DFT results

We ran PBEsol+SOC on Pt9RuW2 (P4/mmm, No. 123) and found that its computed E_gap is 0.00 eV.
When Nb2Mg3Se8 (C2/m, No. 12) is calculated with r²SCAN, the computed E_gap is 1.52 eV.
In experiments on unstrained ZrBaO3 (cubic perovskite, Pm-3m), the band gap is 5.3 eV. We ran DD-r²SCANH on ZrBaO3 (I4/mcm, No. 140) ([100], [001] shear strain component = +2.25%) and found that its computed E_gap is 5.50 eV.
We ran HSE06 on Ni7LiCu4 (Pmm2) and found that its computed E_gap is 0.00 eV.
When MoNbHfS6 (R3, No. 146) is calculated with PBEsol+DMFT (remark: not the ground state), the computed E_gap is 0.00 eV.
When La4Au3Pb (Pmm2) is calculated with PBEsol, the computed E_gap is 0.00 eV.
When Pd3Zn2In (P4/mmm) (-3.6% uniaxial strain along [100]) is calculated with HSE06, the computed E_gap is 0.00 eV.
We ran GW (G₀W₀@PBEsol) on AgNaH2S2 (Pm, No. 6) and found that its computed E_gap is 2.94 eV.
We ran PBEsol+U+SOC on SrCaFeSnO6 (F-43m) and found that its computed E_gap is 0.00 eV.
When RbYbS2 (P63/mmc) is calculated with MS2 (remark: 4f levels left out), the computed E_gap is 2.70 eV.
When Mg2CaSrAg2Si2N6 (C2, No. 5) is calculated with HLE17, the computed E_gap is 1.76 eV.
We ran PBEsol on Mo2Re2TaTi (Imm2, No. 44) and found that its computed E_gap is 0.00 eV.